| formula | space group | method | remark | enthalpy of formation [eV/atom] |
|---|---|---|---|---|
| Pb5Se4Te | Immm | r²SCAN | - | -0.64 |
| VRuGa | I4mm, No. 107 | r²SCAN+rVV10 | - | -0.40 |
| TaNb$_3$V$_2$C$_3$ | P3m1, No. 156 | r²SCAN+rVV10+SOC | - | -0.58 |
| Co$_7$Ga | Fm$\bar{3}$m, No. 225 | PBEsol | - | -0.01 |
| ordered Mg$_{0.5}$Cd$_{0.5}$Se$_{0.5}$S$_{0.5}$ | Pmm2, No. 25 | LDA | - | -0.95 |
| YAuZnAl2 | I4mm | N12 | - | -0.54 |
| ScHfMo$_4$ | F$\bar{4}$3m, No. 216 | r²SCAN+SOC | - | -0.08 |
| Au$_5$Ag | P4/mmm, No. 123 | optB88-vdW | doubtful: it includes the strain energy of another functional's geometry | -0.01 |